| crystal | case | method | remark | result |
|---|---|---|---|---|
| amorphous In-Ga-Zn oxide (In:Ga:Zn = 2:1:1) | In atom (neighbours O at 2.06, 2.09, 2.11 and 2.32 Å; nearest metal Ga at 3.13 Å; 1.92 Å from the defect) with the most spin in its sphere at an O vacancy (charge +1; the missing O was bonded to 4 In; nearest metals In at 1.9 Å, In at 2.3 Å, In at 2.5 Å, In at 2.7 Å and In at 3.6 Å) | HSE06 on r2SCAN geometries | not checked against measurements; a learned potential made the glass; this method's Ga and In couplings were 30 to 70% too small in two measured radicals; the isotropic part lacks core polarization; this form is never the stable one in HSE06 | A_iso(¹¹⁵In) 2478 MHz; ¹¹⁵In hyperfine interaction along the principal axis of weakest coupling 2395 MHz; intermediate-magnitude principal value of the ¹¹⁵In hyperfine tensor 2397 MHz; principal hyperfine parameter A_ii of ¹¹⁵In (largest in magnitude) 2642 MHz |
| InGaZnO4 in the amorphous state | In atom (neighbours O at 2.12, 2.14, 2.19, 2.20, 2.22 and 2.33 Å; nearest metal In at 3.16 Å; 4.0 Å from the defect) at an O vacancy (charge +1; the missing O was bonded to 2 Ga and 1 Zn; nearest metals Ga at 1.8 Å, Ga at 1.8 Å, Zn at 2.4 Å, Ga at 3.9 Å and In at 3.9 Å) | LAK on r2SCAN geometries | not checked against measurements; a learned potential made the glass; the isotropic part lacks core polarization; this form is never the stable one in HSE06 | A_iso(¹¹⁵In) -16.9 MHz; ¹¹⁵In hyperfine interaction along the principal axis of weakest coupling -16.0 MHz; intermediate-magnitude principal value of the ¹¹⁵In hyperfine tensor -17.2 MHz; principal hyperfine parameter A_ii of ¹¹⁵In (largest in magnitude) -17.5 MHz |
| amorphous ternary oxide containing indium and gallium in a mole ratio of 1 to 2 | In atom (neighbours O at 2.13, 2.15, 2.15, 2.18, 2.25 and 2.35 Å; nearest metal Ga at 3.07 Å; 4.85 Å from the defect) at an O vacancy (charge +1; the missing O was bonded to 2 In and 1 Ga; nearest metals Ga at 1.7 Å, In at 2.0 Å, In at 2.3 Å, Ga at 3.4 Å and Ga at 3.4 Å) | DFT-r2SCAN | not checked against measurements; a learned potential made the glass; this method's Ga and In couplings were 30 to 70% too small in two measured radicals; the isotropic part lacks core polarization; this form is never the stable one in HSE06 | A_iso(¹¹⁵In) 119 MHz; ¹¹⁵In hyperfine interaction along the principal axis of weakest coupling 114 MHz; intermediate-magnitude principal value of the ¹¹⁵In hyperfine tensor 114 MHz; principal hyperfine parameter A_ii of ¹¹⁵In (largest in magnitude) 129 MHz |
| amorphous In-Ga-Zn oxide (In:Ga:Zn = 1:1:2) | In atom (neighbours O at 2.08, 2.12, 2.12, 2.14 and 2.57 Å; nearest metal Zn at 3.08 Å; 4.21 Å from the defect) at an O vacancy (charge +1; the missing O was bonded to 1 In, 1 Ga and 2 Zn; nearest metals Zn at 1.7 Å, Zn at 2.0 Å, In at 2.3 Å, Ga at 2.9 Å and Ga at 3.7 Å) | DFT-r2SCAN | not checked against measurements; a learned potential made the glass; this method's Ga and In couplings were 30 to 70% too small in two measured radicals; the isotropic part lacks core polarization; this form is never the stable one in HSE06 | A_iso(¹¹⁵In) 83.9 MHz; ¹¹⁵In hyperfine interaction along the principal axis of weakest coupling 82.7 MHz; intermediate-magnitude principal value of the ¹¹⁵In hyperfine tensor 83.0 MHz; principal hyperfine parameter A_ii of ¹¹⁵In (largest in magnitude) 85.9 MHz |
| amorphous In-Ga-Zn oxide (In:Ga:Zn = 1:3:2) | In atom (neighbours O at 2.06, 2.07, 2.11 and 2.20 Å; nearest metal Zn at 3.11 Å; 2.26 Å from the defect) at an O vacancy (charge +1; the missing O was bonded to 2 In and 1 Ga; nearest metals In at 1.6 Å, In at 2.3 Å, Ga at 2.8 Å, Zn at 3.3 Å and Ga at 3.4 Å) | HSE06 on r2SCAN geometries | not checked against measurements; a learned potential made the glass; this method's Ga and In couplings were 30 to 70% too small in two measured radicals; the isotropic part lacks core polarization; this form is never the stable one in HSE06 | A_iso(¹¹⁵In) 424 MHz; ¹¹⁵In hyperfine interaction along the principal axis of weakest coupling 390 MHz; intermediate-magnitude principal value of the ¹¹⁵In hyperfine tensor 393 MHz; principal hyperfine parameter A_ii of ¹¹⁵In (largest in magnitude) 489 MHz |
| amorphous In-Ga oxide (In:Ga = 2:1) | In atom (neighbours O at 2.07, 2.14, 2.15 and 2.22 Å; nearest metal Ga at 3.05 Å; 2.13 Å from the defect) with the most spin in its sphere at an O vacancy (charge +1; the missing O was bonded to 4 In; nearest metals In at 2.1 Å, In at 2.2 Å, In at 2.4 Å, In at 2.5 Å and Ga at 3.4 Å) | DFT-r2SCAN | not checked against measurements; a learned potential made the glass; it may ionize in a larger cell; this method's Ga and In couplings were 30 to 70% too small in two measured radicals; the isotropic part lacks core polarization; this form is never the stable one in HSE06 | A_iso(¹¹⁵In) 1479 MHz; ¹¹⁵In hyperfine interaction along the principal axis of weakest coupling 1445 MHz; intermediate-magnitude principal value of the ¹¹⁵In hyperfine tensor 1447 MHz; principal hyperfine parameter A_ii of ¹¹⁵In (largest in magnitude) 1544 MHz |
| amorphous In-Ga-Zn-O (In:Ga:Zn = 1:2:1) | In atom (neighbours O at 2.09, 2.14, 2.16, 2.18, 2.21 and 2.31 Å; nearest metal In at 3.16 Å; 4.62 Å from the defect) at an O vacancy (charge +1; the missing O was bonded to 1 In, 2 Ga and 1 Zn; nearest metals Ga at 1.8 Å, In at 1.9 Å, Ga at 2.5 Å, Zn at 2.6 Å and Ga at 3.8 Å) | DFT-r2SCAN | not checked against measurements; a learned potential made the glass; this method's Ga and In couplings were 30 to 70% too small in two measured radicals; the isotropic part lacks core polarization; this form is never the stable one in HSE06 | A_iso(¹¹⁵In) 79.0 MHz; ¹¹⁵In hyperfine interaction along the principal axis of weakest coupling 76.1 MHz; intermediate-magnitude principal value of the ¹¹⁵In hyperfine tensor 76.5 MHz; principal hyperfine parameter A_ii of ¹¹⁵In (largest in magnitude) 84.5 MHz |
| amorphous In-Ga-Zn oxide (In:Ga:Zn = 2:3:1) | In atom (neighbours O at 2.10, 2.12, 2.19, 2.23, 2.26 and 2.38 Å; nearest metal Ga at 2.98 Å; 4.91 Å from the defect) at an O vacancy (charge +1; the missing O was bonded to 2 Ga and 1 Zn; nearest metals Ga at 1.8 Å, Zn at 2.0 Å, In at 2.5 Å, Ga at 3.0 Å and Zn at 3.2 Å) | LAK on r2SCAN geometries | not checked against measurements; a learned potential made the glass; it may ionize in a larger cell; the isotropic part lacks core polarization; this form is never the stable one in HSE06 | A_iso(¹¹⁵In) 181 MHz; ¹¹⁵In hyperfine interaction along the principal axis of weakest coupling 178 MHz; intermediate-magnitude principal value of the ¹¹⁵In hyperfine tensor 178 MHz; principal hyperfine parameter A_ii of ¹¹⁵In (largest in magnitude) 186 MHz |
| amorphous In-Ga-Zn oxide (In:Ga:Zn = 5:1:6) | In atom (neighbours O at 2.06, 2.08, 2.11 and 2.22 Å; H at 2.09 Å; nearest metal Zn at 3.06 Å; 2.09 Å from the defect) at interstitial H (charge 0; as H on metal; nearest metals Zn at 1.8 Å, Zn at 1.8 Å, In at 2.1 Å, Zn at 2.9 Å and In at 3.5 Å) | DFT-r2SCAN | a learned potential made the glass; the structure isn't a minimum in HSE06; this method's Ga and In couplings were 30 to 70% too small in two measured radicals; the isotropic part lacks core polarization; this form is never the stable one in HSE06 | A_iso(¹¹⁵In) -110 MHz; ¹¹⁵In hyperfine interaction along the principal axis of weakest coupling -97.0 MHz; intermediate-magnitude principal value of the ¹¹⁵In hyperfine tensor -115 MHz; principal hyperfine parameter A_ii of ¹¹⁵In (largest in magnitude) -119 MHz |
| amorphous ternary oxide containing indium and gallium in a mole ratio of 1 to 5 | In atom (neighbours O at 2.11, 2.16, 2.18, 2.20, 2.33 and 2.40 Å; nearest metal Ga at 3.17 Å; 6.76 Å from the defect) at an O vacancy holding one H (charge 0; as H on metal; the missing O was bonded to 3 Ga; nearest metals Ga at 1.8 Å, Ga at 2.1 Å, Ga at 2.3 Å, Ga at 3.2 Å and Ga at 3.3 Å) | LAK on r2SCAN geometries | not checked against measurements; a learned potential made the glass; it may ionize in a larger cell; the isotropic part lacks core polarization; this form is never the stable one in HSE06 | A_iso(¹¹⁵In) 23.9 MHz; ¹¹⁵In hyperfine interaction along the principal axis of weakest coupling 23.6 MHz; intermediate-magnitude principal value of the ¹¹⁵In hyperfine tensor 23.9 MHz; principal hyperfine parameter A_ii of ¹¹⁵In (largest in magnitude) 24.2 MHz |
| amorphous ternary oxide containing indium and zinc in a mole ratio of 5 to 1 | In atom (neighbours O at 2.05, 2.12, 2.22 and 2.34 Å; nearest metal In at 3.24 Å; 3.77 Å from the defect) with the most spin in its sphere at an O vacancy holding one H (charge 0; as H on metal; the missing O was bonded to 3 In and 1 Zn; nearest metals Zn at 2.1 Å, In at 2.1 Å, In at 2.2 Å, In at 2.4 Å and In at 3.4 Å) | HSE06 on r2SCAN geometries | not checked against measurements; a learned potential made the glass; it may ionize in a larger cell; this method's Ga and In couplings were 30 to 70% too small in two measured radicals; the isotropic part lacks core polarization; this form is never the stable one in HSE06 | A_iso(¹¹⁵In) 4424 MHz; ¹¹⁵In hyperfine interaction along the principal axis of weakest coupling 4329 MHz; intermediate-magnitude principal value of the ¹¹⁵In hyperfine tensor 4334 MHz; principal hyperfine parameter A_ii of ¹¹⁵In (largest in magnitude) 4608 MHz |
| amorphous In-Ga oxide (In:Ga = 1:1) | metal with the most spin at an O vacancy (charge +1) | HSE06 on r2SCAN geometries | not checked against measurements; a learned potential made the glass; this method's Ga and In couplings were 30 to 70% too small in two measured radicals; the isotropic part lacks core polarization; such forms are almost never the stable ones; some sites may ionize in a larger cell | isotropic ¹¹⁵In hyperfine coupling (mean over 12 sites where that is In) 3772 MHz; minimum isotropic ¹¹⁵In hyperfine coupling constant among 12 sites where that atom is In 2042 MHz; highest ¹¹⁵In Fermi contact hyperfine coupling over 12 sites where the metal in question is In 7983 MHz; scatter (1σ) of the isotropic ¹¹⁵In hyperfine coupling (over 12 sites where that is In) 2117 MHz |
| amorphous ternary oxide containing indium and gallium in a mole ratio of 3 to 1 | In atom (neighbours O at 2.04, 2.06, 2.07 and 2.07 Å; nearest metal In at 3.42 Å; 2.53 Å from the defect) at an O vacancy (charge +1; the missing O was bonded to 2 In and 1 Ga; nearest metals Ga at 1.8 Å, In at 2.5 Å, In at 2.6 Å, Ga at 2.9 Å and In at 3.6 Å) | DFT-r2SCAN | not checked against measurements; a learned potential made the glass; it may ionize in a larger cell; this method's Ga and In couplings were 30 to 70% too small in two measured radicals; the isotropic part lacks core polarization; this form is never the stable one in HSE06 | A_iso(¹¹⁵In) 107 MHz; ¹¹⁵In hyperfine interaction along the principal axis of weakest coupling 99.0 MHz; intermediate-magnitude principal value of the ¹¹⁵In hyperfine tensor 101 MHz; principal hyperfine parameter A_ii of ¹¹⁵In (largest in magnitude) 121 MHz |
| amorphous In-Ga-Zn-O (In:Ga:Zn = 5:1:3) | In atom (neighbours O at 2.03, 2.05, 2.14, 2.16 and 2.46 Å; nearest metal Zn at 2.90 Å; 4.42 Å from the defect) at an O vacancy (charge +1; the missing O was bonded to 2 In, 1 Ga and 1 Zn; nearest metals Ga at 1.8 Å, Zn at 2.0 Å, In at 2.5 Å, In at 3.0 Å and Ga at 3.5 Å) | HSE06 on r2SCAN geometries | not checked against measurements; a learned potential made the glass; this method's Ga and In couplings were 30 to 70% too small in two measured radicals; the isotropic part lacks core polarization; this form is never the stable one in HSE06 | A_iso(¹¹⁵In) -23.1 MHz; ¹¹⁵In hyperfine interaction along the principal axis of weakest coupling -22.7 MHz; intermediate-magnitude principal value of the ¹¹⁵In hyperfine tensor -23.2 MHz; principal hyperfine parameter A_ii of ¹¹⁵In (largest in magnitude) -23.5 MHz |
| amorphous In-Ga-Zn-O (In:Ga:Zn = 2:1:2) | In atom (neighbours O at 2.08, 2.13, 2.13, 2.17, 2.34 and 2.50 Å; nearest metal Ga at 2.88 Å; 5.6 Å from the defect) at an O vacancy (charge +1; the missing O was bonded to 1 In, 1 Ga and 1 Zn; nearest metals In at 2.1 Å, Zn at 2.2 Å, Ga at 2.5 Å, Zn at 3.4 Å and Zn at 3.5 Å) | DFT-r2SCAN | not checked against measurements; a learned potential made the glass; it may ionize in a larger cell; this method's Ga and In couplings were 30 to 70% too small in two measured radicals; the isotropic part lacks core polarization; this form is never the stable one in HSE06 | A_iso(¹¹⁵In) 106 MHz; ¹¹⁵In hyperfine interaction along the principal axis of weakest coupling 104 MHz; intermediate-magnitude principal value of the ¹¹⁵In hyperfine tensor 104 MHz; principal hyperfine parameter A_ii of ¹¹⁵In (largest in magnitude) 111 MHz |
| amorphous In-Ga-Zn-O (In:Ga:Zn = 10:1:1) | In atom (neighbours O at 2.12, 2.15, 2.21, 2.27, 2.29 and 2.38 Å; nearest metal In at 3.39 Å; 5.1 Å from the defect) at an O vacancy (charge +1; the missing O was bonded to 2 Ga and 1 Zn; nearest metals Ga at 1.8 Å, Ga at 1.9 Å, Zn at 2.1 Å, Ga at 3.2 Å and In at 3.5 Å) | DFT-r2SCAN | not checked against measurements; a learned potential made the glass; it may ionize in a larger cell; this method's Ga and In couplings were 30 to 70% too small in two measured radicals; the isotropic part lacks core polarization; this form is never the stable one in HSE06 | A_iso(¹¹⁵In) 123 MHz; ¹¹⁵In hyperfine interaction along the principal axis of weakest coupling 122 MHz; intermediate-magnitude principal value of the ¹¹⁵In hyperfine tensor 122 MHz; principal hyperfine parameter A_ii of ¹¹⁵In (largest in magnitude) 126 MHz |
| amorphous In-Ga-Zn-O (In:Ga:Zn = 1:4:1) | In atom (neighbours O at 2.09, 2.12, 2.19, 2.21 and 2.21 Å; nearest metal Ga at 3.03 Å; 4.35 Å from the defect) at an O vacancy (charge +1; the missing O was bonded to 2 Ga and 1 Zn; nearest metals Ga at 1.8 Å, Ga at 1.9 Å, Zn at 2.2 Å, Zn at 3.6 Å and Zn at 3.7 Å) | LAK on r2SCAN geometries | not checked against measurements; a learned potential made the glass; the isotropic part lacks core polarization; this form is never the stable one in HSE06 | A_iso(¹¹⁵In) 83.0 MHz; ¹¹⁵In hyperfine interaction along the principal axis of weakest coupling 81.0 MHz; intermediate-magnitude principal value of the ¹¹⁵In hyperfine tensor 82.0 MHz; principal hyperfine parameter A_ii of ¹¹⁵In (largest in magnitude) 85.0 MHz |
| amorphous In-Ga-Zn-O (In:Ga:Zn = 2:1:3) | In atom (neighbours O at 2.12, 2.12, 2.25, 2.27, 2.30 and 2.31 Å; nearest metal Zn at 3.10 Å; 5.13 Å from the defect) at an O vacancy (charge +1; the missing O was bonded to 1 In, 1 Ga and 1 Zn; nearest metals Ga at 2.0 Å, Zn at 2.2 Å, In at 2.3 Å, In at 2.9 Å and Zn at 3.2 Å) | LAK on r2SCAN geometries | not checked against measurements; a learned potential made the glass; the isotropic part lacks core polarization; this form is never the stable one in HSE06 | A_iso(¹¹⁵In) 104 MHz; ¹¹⁵In hyperfine interaction along the principal axis of weakest coupling 101 MHz; intermediate-magnitude principal value of the ¹¹⁵In hyperfine tensor 101 MHz; principal hyperfine parameter A_ii of ¹¹⁵In (largest in magnitude) 108 MHz |
| amorphous In-Zn oxide (In:Zn = 1:5) | In atom (neighbours O at 2.05, 2.06, 2.10, 2.22 and 2.42 Å; nearest metal Zn at 2.92 Å; 4.22 Å from the defect) at interstitial H (charge 0; as H on metal; nearest metals Zn at 1.7 Å, Zn at 1.7 Å, Zn at 2.4 Å, Zn at 2.5 Å and Zn at 2.9 Å) | DFT-r2SCAN | a learned potential made the glass; the structure isn't a minimum in HSE06; this method's Ga and In couplings were 30 to 70% too small in two measured radicals; the isotropic part lacks core polarization; this form is never the stable one in HSE06 | A_iso(¹¹⁵In) -30.3 MHz; ¹¹⁵In hyperfine interaction along the principal axis of weakest coupling -26.7 MHz; intermediate-magnitude principal value of the ¹¹⁵In hyperfine tensor -32.0 MHz; principal hyperfine parameter A_ii of ¹¹⁵In (largest in magnitude) -32.1 MHz |
| amorphous In-Ga-Zn-O (In:Ga:Zn = 3:1:1) | metal with the most spin at an O vacancy holding one H (charge 0; with one electron trapped on metals) | HSE06 on r2SCAN geometries | not checked against measurements; a learned potential made the glass; this method's Ga and In couplings were 30 to 70% too small in two measured radicals; the isotropic part lacks core polarization; such forms are almost never the stable ones; some sites may ionize in a larger cell | isotropic ¹¹⁵In hyperfine coupling (mean over 4 sites where that is In) 3667 MHz; minimum isotropic ¹¹⁵In hyperfine coupling constant among 4 sites where that atom is In 2507 MHz; highest ¹¹⁵In Fermi contact hyperfine coupling over 4 sites where the metal in question is In 4929 MHz; scatter (1σ) of the isotropic ¹¹⁵In hyperfine coupling (over 4 sites where that is In) 1255 MHz |
| amorphous ternary oxide containing indium and zinc in a mole ratio of 1 to 3 | In atom (neighbours O at 2.12, 2.19, 2.20, 2.20, 2.24 and 2.33 Å; nearest metal Zn at 2.96 Å; 4.71 Å from the defect) at an O vacancy holding two H (charge +1; as two H on metals; the missing O was bonded to 4 Zn; nearest metals Zn at 1.7 Å, Zn at 2.0 Å, Zn at 2.5 Å, Zn at 3.2 Å and Zn at 3.5 Å) | LAK on r2SCAN geometries | a learned potential made the glass; the structure isn't a minimum in HSE06; the isotropic part lacks core polarization; this form is never the stable one in HSE06 | A_iso(¹¹⁵In) -35.4 MHz; ¹¹⁵In hyperfine interaction along the principal axis of weakest coupling -34.3 MHz; intermediate-magnitude principal value of the ¹¹⁵In hyperfine tensor -35.6 MHz; principal hyperfine parameter A_ii of ¹¹⁵In (largest in magnitude) -36.3 MHz |
| amorphous In-Ga-Zn oxide (In:Ga:Zn = 4:2:3) | In atom (neighbours O at 2.11, 2.13, 2.14 and 2.22 Å; nearest metal Ga at 3.14 Å; 1.69 Å from the defect) with the most spin in its sphere at an O vacancy holding one H (charge 0; as H on metal; the missing O was bonded to 1 In, 1 Ga and 2 Zn; nearest metals In at 1.7 Å, In at 2.2 Å, In at 2.3 Å, Zn at 2.9 Å and Ga at 3.4 Å) | HSE06 on r2SCAN geometries | not checked against measurements; a learned potential made the glass; this method's Ga and In couplings were 30 to 70% too small in two measured radicals; the isotropic part lacks core polarization; this form is never the stable one in HSE06 | A_iso(¹¹⁵In) 2384 MHz; ¹¹⁵In hyperfine interaction along the principal axis of weakest coupling 2297 MHz; intermediate-magnitude principal value of the ¹¹⁵In hyperfine tensor 2299 MHz; principal hyperfine parameter A_ii of ¹¹⁵In (largest in magnitude) 2558 MHz |
| amorphous ternary oxide containing indium and zinc in a mole ratio of 1 to 2 | In atom (neighbours O at 2.08, 2.12, 2.16, 2.17 and 2.22 Å; nearest metal In at 3.13 Å; 6.92 Å from the defect) at an O vacancy (charge +1; the missing O was bonded to 2 In and 2 Zn; nearest metals Zn at 2.1 Å, Zn at 2.2 Å, In at 2.3 Å, In at 2.6 Å and Zn at 3.3 Å) | DFT-r2SCAN | not checked against measurements; a learned potential made the glass; it may ionize in a larger cell; this method's Ga and In couplings were 30 to 70% too small in two measured radicals; the isotropic part lacks core polarization; this form is never the stable one in HSE06 | A_iso(¹¹⁵In) 191 MHz; ¹¹⁵In hyperfine interaction along the principal axis of weakest coupling 186 MHz; intermediate-magnitude principal value of the ¹¹⁵In hyperfine tensor 187 MHz; principal hyperfine parameter A_ii of ¹¹⁵In (largest in magnitude) 201 MHz |
| amorphous In-Zn oxide (In:Zn = 2:1) | In atom (neighbours O at 2.15, 2.16, 2.18, 2.19 and 2.24 Å; nearest metal Zn at 3.00 Å; 3.81 Å from the defect) at an O vacancy (charge +1; the missing O was bonded to 3 In and 1 Zn; nearest metals In at 1.8 Å, In at 2.2 Å, Zn at 2.2 Å, In at 2.8 Å and In at 3.6 Å) | DFT-r2SCAN | not checked against measurements; a learned potential made the glass; it may ionize in a larger cell; this method's Ga and In couplings were 30 to 70% too small in two measured radicals; the isotropic part lacks core polarization; this form is never the stable one in HSE06 | A_iso(¹¹⁵In) 85.9 MHz; ¹¹⁵In hyperfine interaction along the principal axis of weakest coupling 84.8 MHz; intermediate-magnitude principal value of the ¹¹⁵In hyperfine tensor 85.2 MHz; principal hyperfine parameter A_ii of ¹¹⁵In (largest in magnitude) 87.8 MHz |
| amorphous In-Ga-Zn-O (In:Ga:Zn = 3:1:2) | In atom (neighbours O at 2.03, 2.04, 2.08, 2.24 and 2.30 Å; nearest metal Zn at 3.01 Å; 5.35 Å from the defect) at an O vacancy (charge +1; the missing O was bonded to 1 In, 1 Ga and 2 Zn; nearest metals Ga at 1.9 Å, Zn at 2.0 Å, Zn at 2.4 Å, In at 2.6 Å and In at 3.4 Å) | HSE06 on r2SCAN geometries | not checked against measurements; a learned potential made the glass; this method's Ga and In couplings were 30 to 70% too small in two measured radicals; the isotropic part lacks core polarization; this form is never the stable one in HSE06 | A_iso(¹¹⁵In) 52.7 MHz; ¹¹⁵In hyperfine interaction along the principal axis of weakest coupling 51.0 MHz; intermediate-magnitude principal value of the ¹¹⁵In hyperfine tensor 51.2 MHz; principal hyperfine parameter A_ii of ¹¹⁵In (largest in magnitude) 56.0 MHz |
| In2O3 in the amorphous state | In atom (neighbours O at 2.05, 2.10, 2.13, 2.15 and 2.27 Å; nearest metal In at 3.15 Å; 4.4 Å from the defect) at an O vacancy (charge +1; the missing O was bonded to 3 In; nearest metals In at 1.9 Å, In at 2.0 Å, In at 2.9 Å, In at 3.6 Å and In at 3.7 Å) | HSE06 on r2SCAN geometries | not checked against measurements; a learned potential made the glass; it may ionize in a larger cell; this method's Ga and In couplings were 30 to 70% too small in two measured radicals; the isotropic part lacks core polarization; this form is never the stable one in HSE06 | A_iso(¹¹⁵In) 126 MHz; ¹¹⁵In hyperfine interaction along the principal axis of weakest coupling 122 MHz; intermediate-magnitude principal value of the ¹¹⁵In hyperfine tensor 122 MHz; principal hyperfine parameter A_ii of ¹¹⁵In (largest in magnitude) 133 MHz |
| amorphous In-Ga-Zn-O (In:Ga:Zn = 4:1:1) | In atom (neighbours O at 2.04, 2.08, 2.15, 2.17 and 2.19 Å; nearest metal Ga at 2.99 Å; 4.38 Å from the defect) at an O vacancy holding one H (charge 0; as H on metal; the missing O was bonded to 2 In, 1 Ga and 1 Zn; nearest metals Zn at 1.9 Å, In at 1.9 Å, Zn at 2.7 Å, In at 2.7 Å and In at 3.5 Å) | DFT-r2SCAN | not checked against measurements; a learned potential made the glass; it may ionize in a larger cell; this method's Ga and In couplings were 30 to 70% too small in two measured radicals; the isotropic part lacks core polarization; this form is never the stable one in HSE06 | A_iso(¹¹⁵In) 67.7 MHz; ¹¹⁵In hyperfine interaction along the principal axis of weakest coupling 66.4 MHz; intermediate-magnitude principal value of the ¹¹⁵In hyperfine tensor 66.6 MHz; principal hyperfine parameter A_ii of ¹¹⁵In (largest in magnitude) 70.1 MHz |